Within r²SCAN, ZrTiCS (P-6m2) is found to have an electrons per atom (filled shells, S 3p) of 4.6 and a band centre from the Fermi level (filled shells, S 3p) of -5.10 eV. C13H9NO3 (P-1) was studied in r2SCAN+rVV10, where its mean Bader basin volume (C) equals 10.0 Å³, its mean Bader basin volume (H) equals 6.0 Å³, its mean Bader basin volume (O) equals 17.3 Å³ and its mean Bader basin volume (N) equals 10.7 Å³. Na2BaHgF8 (P2/m) was studied in r²SCAN, where its volume equals 15.4 Å³ per atom. Nb2NiSe6 (C2/m) was studied in r2SCAN+rVV10, where its states at the Fermi level equals 0.20 per eV per atom.